First-principles data

crystal; space group; theory; formation energy [eV per atom]
hexagonal LiZn3; P63/mmc, no. 194; r2SCAN; -0.2
monoclinic Pb2SnF6; P2/c, no. 13; r2SCAN; -2.5
orthorhombic ordered Zr0.25Ti0.75H; Fmmm, no. 69; r2SCAN; -0.4
rhombohedral LuInSe2; R-3m, no. 166; r²SCAN+rVV10; -1.4
orthorhombic BiIrTe; Pca21, no. 29; rev-vdW-DF2; -0.2
rhombohedral Au2SnSb3; R-3, no. 148; r²SCAN+rVV10; -0.1
Ti5SiSb2; I4/mcm; r2SCAN; -0.7
monoclinic Li3NbO4; C2, no. 5; PBE0; -2.5
GaCl; Cmcm; r²SCAN+D4; -0.8
orthorhombic BaNbO3F; Cmc21, no. 36; r2SCAN; -3.4
monoclinic Hg4TaCl6; C2/m, no. 12; r²SCAN+rVV10; -1.0
KCuS; Pnma; HSE06; -0.9
cubic BaPt4Sb12; Im-3, no. 204; r2SCAN; -0.4
hexagonal Mg3Ga2Al4; P-62m, no. 189; r2SCAN; -0.1
BeICl; I212121; r²SCAN+rVV10; -1.1
Li8Zr5S14; C2/m; r2SCAN; -1.7